Simulation summary

[r2SCAN] YCsSe2 in P63/mmc: net spin moment = 0.00 μB/atom
[r2SCAN+rVV10] Ga4Ba10O in I222: net spin moment = 0.13 μB/atom
[HSE06+D3] CuAgBaTe2 in P4/nmm: net spin moment = 0.00 μB/atom
[r2SCAN] Al4ZnAs4Te in I-4: net spin moment = 0.00 μB/atom
[r2SCAN] Ag7Au11In2 in Pmm2: net spin moment = 0.00 μB/atom
[r2SCAN] Ni6Sc2B in Fm-3m (remark: the magnetic order is undecided): net spin moment = 0.09 μB/atom
[r2SCAN] AlF3 in Pnma: net spin moment = 0.00 μB/atom
[r2SCAN] Au7Cu11Si2 in P1: net spin moment = 0.00 μB/atom
[r2SCAN] Zr3Hf4PbO16 in P1: net spin moment = 0.00 μB/atom
[r2SCAN] Nb9Ru7O32 in Fmm2: net spin moment = 0.10 μB/atom
[r2SCAN] Nb2Ba7O12 in R32: net spin moment = 0.00 μB/atom
[r2SCAN] Cu2AgO4 in C2/m: net spin moment = 0.00 μB/atom
[r2SCAN] Al6RbSi2F27 in P-6m2: net spin moment = 0.00 μB/atom
[r2SCAN] pyrochlore Os2Lu2O7 (remark: the magnetic order is undecided): net spin moment = 0.00 μB/atom
[PBEsol] CrTa3C4 in Pm-3m: net spin moment = 0.26 μB/atom
[r2SCAN+U+rVV10] V2Si2O8(OH)2·H2O in P-1: net spin moment = 0.00 μB/atom
[r2SCAN] MoVTiN3 in P-6 (remark: the magnetic order is undecided): net spin moment = 0.00 μB/atom
[r2SCAN+rVV10] Ti5Al3N3 in P3m1: net spin moment = 0.00 μB/atom
[r2SCAN+rVV10] BiGeTe3 in R-3: net spin moment = 0.00 μB/atom
[r2SCAN] BiSiAsO5 in Cc: net spin moment = 0.00 μB/atom
[r2SCAN+rVV10] ordered Sc2Te2.5Se0.5 in C2/m: net spin moment = 0.00 μB/atom
[r2SCAN+U] TaFeO4 in P2/c: net spin moment = 0.00 μB/atom
[r2SCAN] Al2Na2Te3S in Cmcm: net spin moment = 0.00 μB/atom
[r2SCAN] Ta2NaSi4N8 in Pnnm: net spin moment = 0.00 μB/atom
[r2SCAN+U+rVV10] TcCuO4 in Pbcn: net spin moment = 0.00 μB/atom
[r2SCAN] ordered BeTe0.75Se0.25 in I-42m: net spin moment = 0.00 μB/atom
[r2SCAN] CoScGe in P-62m (remark: the magnetic order is undecided): net spin moment = 0.00 μB/atom
[r2SCAN] CrVHf2Si2 in P-4m2: net spin moment = 0.00 μB/atom
[r2SCAN+rVV10] CdZnSeS in Pmc21: net spin moment = 0.00 μB/atom
[r2SCANh] GeSiO4 in C2221: net spin moment = 0.00 μB/atom
[r2SCAN+rVV10] Nb2Ba2O7 in Cmc21: net spin moment = 0.00 μB/atom
[r2SCAN] Y5Rh4 in Pnma: net spin moment = 0.00 μB/atom